Computed values

RbVF3 in Pm-3m by r2SCAN+U → distance to the next valence band of its spin 0.00 eV
ScGa₃ in R3̄m by r2SCAN → reflectance (450 nm) 68 %, reflectance (550 nm) 69 %, reflectance (633 nm) 69 %, reflectance (650 nm) 69 %
Y₂Pd₉Zn in P4/mmm by r2SCAN → field gradient Vzz (Zn) -0.42 ×10²¹ V/m², field gradient's asymmetry (Zn) 0.00, quadrupole coupling size (Zn) 1.25 MHz, highest NQR line (Zn) 0.374 MHz
CsRhCdH₆ in P312 by r2SCAN → mean electron mass 1.20 m_e
Mn₅Fe(PO₄)₆ in P1 by r2SCAN+U → site moments (Fe) 4.01 μB
TcI₂F₂ in Immm by r2SCAN+rVV10 → volume 23.1 Å³/atom
Co₈N in Fm3̄m by r2SCAN → energy of formation 0.08 eV/atom
BaCuBS₃ in C2/m by r2SCAN → distance to the next valence band 0.19 eV
Sr₂Pd₂In in Fdd2 by r2SCAN → absorption of a small sphere in water (400 to 700 nm) 31 μm²/μm³, absorption of a small sphere in water (700 to 1350 nm) 5.5 μm²/μm³
LiPaCS in R3̄m by r2SCAN shifted to the HSE06 gap → refractive index at 589 nm (across c) 3.73, refractive index at 589 nm (along c) 3.31
ScPdPtGa in F4̄3m by r2SCAN → wavelength (dip in reflectance) 510 nm, reflectance (dip in reflectance) 32 %
Hf2Mn5B4 in Fmmm by r2SCAN → states at Fermi level with spin-orbit coupling 0.46 per eV per atom, cohesive energy with spin-orbit coupling 5.17 eV/atom
Y₈IrGe₃Te₄ in R3̄m by r2SCAN+rVV10 → colour CIELAB (L*) 66, colour CIELAB (a*) 5, colour CIELAB (b*) -4, colour CIELAB (C*) 7
KPu₂Cl₆ in P3̄1m by r2SCAN+rVV10 → nearest neighbours (Pu–Cl) 2.79 Å, nearest neighbours (K–Cl) 3.10 Å
La5CuPb3 in P63/mcm by r2SCAN → nearest neighbours (La–Cu) 3.07 Å, nearest neighbours (La–Pb) 3.31 Å
AgCrZrS₄ in P2/m by r2SCAN → quadrupole coupling size (Zr) 6.56 MHz, highest NQR line (Zr) 1.79 MHz
La₂Y₃Sn₂ in C2/m by r2SCAN → energy of formation -0.62 eV/atom
C₁₀H₁₃N₅OS in C2 by r2SCAN+rVV10 → volume 9.0 Å³/atom
ordered LaCo₂Ga₀.₅Al₀.₅ in P3̄m1 by r2SCAN → colour CIELAB (L*) 78, colour CIELAB (a*) 3, colour CIELAB (b*) 8, colour CIELAB (C*) 9
Y₂Ga₅ in C2/m by r2SCAN → bulk modulus 82 GPa
Ca₂Pd₃ZnSi₄ in P4̄m2 by r2SCAN → volume 17.5 Å³/atom
Ba₂Ag₃Ga₄Sn in P4̄m2 by r2SCAN → mean Bader basin volume (Ba) 26.8 Å³, mean Bader basin volume (Ag) 24.3 Å³, mean Bader basin volume (Ga) 21.3 Å³, mean Bader basin volume (Sn) 27.9 Å³
Ba₂NpTiS₆ in Fm3̄m by r2SCAN+rVV10 → nearest neighbours (Ti–S) 2.40 Å, nearest neighbours (Np–S) 2.61 Å, nearest neighbours (Ba–S) 3.54 Å
CH₃NH₃C₄H₅O₆ in P1 by r2SCAN+rVV10 → mean Bader basin volume (C) 6.2 Å³, mean Bader basin volume (H) 4.1 Å³, mean Bader basin volume (O) 16.3 Å³, mean Bader basin volume (N) 13.3 Å³